According to DFT (r2SCAN), TaIrO4 (space group P21/c) (at 15 GPa) has a mean electron mass of 0.84 electron masses.
At the PBE+D3(BJ) level, hexagonal Ga3AlB2N6 (space group P-6m2) (remark: doubtful) shows a mean electron mass of 0.36 electron masses.
According to DFT (PBE), rhombohedral LiInNCl (space group R3m) has a mean electron mass of 0.17 electron masses.
According to DFT (PBE), monoclinic InGaAl2N4 (space group Pm) (+2% biaxial strain in the (001) plane, other dimensions held) has a mean electron mass of 0.19 electron masses.